{"compound": "lithium niobite (LiNbO2)", "system": "Ru_Li, sublattice concentration 1/8", "method": "DFT (LDA)", "remark": "doubtful", "total spin magnetic moment of the cell [μB]": 0.375, "largest single-site spin moment (m_max) [μB]": 0.238}
{"compound": "RhPt2Ga2", "space_group": "P-3m1", "system": "(10-11) surface, 8.8 Å film", "method": "DFT (LDA)", "E_vac − EF [eV]": 5.37}
{"compound": "L21 GaRu2Mn", "method": "DFT-r2SCAN", "remark": "not the ground state", "a-axis lattice constant [Å]": 5.961, "crystallographic density Dx [g/cm3]": 10.25, "average nearest-neighbor distance ⟨dNN⟩ [Å]": 2.581, "min. internuclear distance [Å]": 2.581, "measured": "a = 5.992 Å (L21, 298 K)"}
{"compound": "Al2GeTe", "space_group": "I-42d", "system": "(110) surface, 6.3 Å film", "method": "DFT-r2SCAN", "surface energy σ [J m-2]": 0.72}
{"compound": "V3C2", "space_group": "R-3c", "system": "neutral H interstitial, 40-atom cell, V-rich", "method": "DFT (LDA)", "remark": "doubtful: it includes the strain energy of another functional's geometry", "formation enthalpy [eV]": -0.70}
{"compound": "Zn2InAl2", "space_group": "I4/mmm", "method": "r²SCAN+SOC", "enthalpy of formation [eV per atom]": 0.08}
{"compound": "zirconium vanadate", "space_group": "Pa-3", "system": "Fe_Zr, sublattice concentration 1/4", "method": "SCAN+rVV10", "remark": "doubtful: it includes the strain energy of another functional's geometry", "substitution energy [eV]": 8.52}
{"compound": "NiMnYGe2(100) slab", "space_group": "I-4m2", "system": "film 4.0 angstroms in thickness", "method": "DFT-PBEsol", "surface energy σ [J m-2]": 1.60}
{"compound": "Al4Ru5Ta", "space_group": "P-1", "system": "Al_Ru (q = 0) (next to 6 Al, 6 Ru and 2 Ta), 30-atom supercell", "method": "DFT-r2SCAN", "mean outward NN displacement Δr around the defect [Å]": 0.020, "maximum host-atom displacement Δr_max [Å]": 0.132}
{"compound": "BiPb2ScO6(010) slab", "space_group": "P2_1/c", "system": "film 8.8 angstroms in thickness", "method": "DFT (LDA)", "remark": "doubtful: it includes the strain energy of another functional's geometry", "surface energy σ [J m-2]": 1.06}
{"compound": "Al6GaP4As3", "space_group": "Imm2", "system": "C_P (site 2 of 2), sublattice concentration 1/8", "method": "DFT (LDA)", "remark": "doubtful: it includes the strain energy of another functional's geometry", "substitution energy [eV]": 2.52}
{"compound": "FeUSi(010) slab", "space_group": "Pnma", "system": "film 5.8 angstroms in thickness", "method": "DFT-PBEsol", "DOS within ~0.2 eV of EF [states/eV per atom]": 1.824}
{"compound": "BaScZn2", "space_group": "P4/mmm", "method": "DFT-r2SCAN", "DOS within ~0.2 eV of EF [states/eV per atom]": 0.621, "Fermi-surface average of vF [10⁵ m/s]": 4.951}
{"compound": "In2SnSe", "space_group": "I-42d", "system": "(110) surface, 4.5 Å film", "method": "DFT-r2SCAN", "average nearest-neighbor distance ⟨dNN⟩ [Å]": 2.717, "slab thickness between the outermost nuclei [Å]": 3.735, "min. internuclear distance [Å]": 2.633}
{"compound": "HfTiSnS6", "space_group": "R3", "system": "sheet, 1 layer", "method": "PET-OMat-S+D3(BJ) (machine-learned potential)", "enthalpy of formation [eV per atom]": -1.06}
{"compound": "GaB3N3P", "space_group": "P3m1", "method": "DFT-HSE06", "calculated lowest direct band-gap energy E_dir [eV]": 1.658, "orientationally averaged effective hole mass (harmonic average) [m0]": 0.344}